First-principles data

Within DD-PBE0 on HSE06 geometries, Ag at the In position (AgIn) in bixbyite In₂O₃ (charge -1, spin 1/2, on the In site with 6 O at a mean 2.19 Å, about C2 symmetry, nucleus: In with 6 O at 2.09 to 2.22 Å, 3.43 Å from the atom with the most spin, mean of 2 alike) (remark: the isotropic part lacks core polarization) is found to have a Fermi contact hyperfine parameter a of ¹¹⁵In of -17.7 MHz and an axial hyperfine parameter b for indium-115 (with A∥ = a + 2b) of 0.35 MHz.